| Crystal | Symmetry | System | Method | Remark | Result |
|---|---|---|---|---|---|
| bare RuAl(110) following sulfur adsorption, 12.0 × 10¹⁴ cm⁻² S added | - | reaction S(g) → S(surface), 1.00 nm² slab cell | RPBE//r²SCAN+rVV10 | r2SCAN+rVV10 missed its lab check; a rebuilt layer, which a real surface needn't reach; r2SCAN+rVV10's magnetism here may be an artefact | average ΔE of reaction over the coverage range from zero to the present coverage -4.02 eV |
| alpha-quartz silicon(IV) oxide | - | O monovacancy, charge -1, spin 1/2, about C1 symmetry, nucleus: O with 2 Si at 1.61 Å, 3.88 Å from the atom with the most spin | r²SCAN on HSE06 geometries | a lower, rearranged state exists | ¹⁷O quadrupolar coupling constant C_Q -5.31 MHz; Voronoi spin population of the atom 0.014 electrons |
| HfSi | Pnma | (201) surface, outer planes as cut: Si/Si/HfSi/Hf at depths of 0.0/0.3/0.9/1.5 Å, axes: 6.9 × 3.8 × 5.2 Å | RPBE//rev-vdW-DF2 | not checked against measurements | vacuum work function 4.45 eV |
| PO* on Al/Sc-terminated Al3Sc(111) | - | - | RPBE//rev-vdW-DF2 | the same calculation in rev-vdW-DF2 missed its lab check | formation energy referenced to gas-phase H2O, PH3 and H2 -0.67 eV |
| rearranged configuration of a-Si3N4 with surface NH2 and NH after Br-for-NH2 substitution at 0.9 nm⁻² | - | reaction NH2(surface) + HBr(g) → Br(surface) + NH3(g), 1.16 nm² slab cell | RPBE//r²SCAN+rVV10 | not checked against measurements; its edge-sharing tetrahedra may be unusually reactive; one patch of a glass that a learned potential made | average ΔE of reaction over the coverage range from zero to the present coverage -0.46 eV |
| monoclinic hafnium(IV) oxide | - | As on the Hf site, charge -2, spin 1/2, about C1 symmetry, nucleus: O with 1 As at 1.86 Å and 2 Hf at 2.02 to 2.16 Å, 1.86 Å from the atom with the most spin | r²SCAN on HSE06 geometries | this charge is never the stable one | ¹⁷O quadrupolar coupling constant C_Q -3.76 MHz; Voronoi spin population of the atom 0.066 electrons |
| short-circuited W(110)/Pca2_1-Hf0.5Zr0.5O2(001)/W(110) heterostructure | - | 8 cation planes thick, ordered alloy, bcc W strained to fit the film, single domain, polarization counted from cubic fluorite, with Si in place of all the outermost cations at its top interface, polarized away from the top interface | TASK on r²SCAN+rVV10 geometries | the same calculation in HSE06 missed its lab check; an interface reacted | electron barrier Φ_e at the interface with negative bound polarization charge 2.04 eV; electron barrier height for polarization directed toward the interface 2.39 eV; hole Schottky barrier height with polarization pointing away from the interface 3.37 eV; Schottky barrier for holes Φ_Bp (P toward the contact) 3.02 eV |
| vitreous TiO2 | - | one H2 molecule, at the transition state in the bottleneck of one simulation cell, within a ring of 4 Ti and 4 O, centered 1.83 Å from the nearest atom of the unperturbed glass, shortest contact H···O 1.91 Å | r²SCAN+rVV10 | a learned potential made the glass; for the intact gas, which may also react with the glass | molecular Bader charge 0.04 e; intramolecular bond length 0.758 angstrom; maximum atomic displacement of the glass 0.42 angstrom; strain energy E_strain of the host glass 0.53 eV |
| α-aluminum(III) oxide | R-3c | Pb on the Al site, charge +1, atom: O with 3 Al at 1.84 to 2.00 Å and 1 Pb at 2.03 Å, 2.0 Å from the defect | r²SCAN ΔSCF | such values missed their lab check | O 1s binding energy shift with respect to the pristine bulk 0.69 eV; initial-state O 1s binding-energy shift with respect to the pristine crystal 1.31 eV; ΔE_B(O 1s) due to final-state effects (vs. the pristine host) -0.62 eV |
| gaseous SiH2Me2 | - | name: dimethylsilane | ωB97M-V//ωB97X-D3(BJ) | not checked against measurements | VIE 11.11 eV; adiabatic ionization potential 9.98 eV |
| gaseous Co(acac)2 | - | name: bis(acetylacetonato)cobalt | B2GP-PLYP-D3(BJ)//ωB97X-D3(BJ) | - | doublet–quartet electronic energy gap (E_D − E_Q) 0.65 eV |
| complexation equilibrium [Pt(H2O)4]²⁺ + C5H7O2⁻ ⇌ [Pt(C5H7O2)(H2O)2]⁺ + 2 H2O in water | - | ligand, in any protonation state: acetylacetonate | ωB97M-V/C-PCM//B3LYP-D4 with no outer waters | the same calculation in ωB97M-V/SMD missed its lab check | log10 of the stability constant at 25 °C 37.1 |
| VN | P-6m2 | Co migration by the interstitial mechanism | r²SCAN | - | Q_B(Co, TS) from Bader charge analysis 0.25 e; magnetic moment of Co at the transition state 0.3 Bohr magnetons; transition-state relaxation volume 17.6 Å³; minimum Co-N distance at the transition state 1.68 angstrom; minimum Co-V distance at the transition state 1.83 angstrom |
| gas-phase reaction Bi(OEt)3 + NH3 → Bi(NH2)(OEt)2 + EtOH | - | - | transition-state theory on PBE0-D3(BJ) | not checked against measurements; the saddle lies below the separated products; the barrier from the reactants' complex may be much higher | log10(k′/s⁻¹), with k′ the pseudo-first-order rate constant at 100 Pa co-reactant and 200 °C -1.1; log10(k′/s⁻¹), with k′ the pseudo-first-order rate constant at 100 Pa co-reactant and 300 °C -0.6; log10(k′/s⁻¹), with k′ the pseudo-first-order rate constant at 100 Pa co-reactant and 400 °C -0.2 |
| N interstitial at the (211) twin boundary of C11b-type MoSi2 | - | 1 solute atom per 0.85 nm² | PBEsol | not checked against measurements | energy of the solute at its most stable segregation site minus that at an interstitial site in bulk MoSi2 -1.99 eV |
| B1-phase GaN with Mg occupying 25% and Zr occupying 25% of cation sites | - | stress-free, Ga24Mg12Zr12N48 SQS supercell, one configuration | r²SCAN | the same calculation in r2SCAN+rVV10 missed its lab check | energy relative to the wurtzite phase 254.4 meV per formula unit |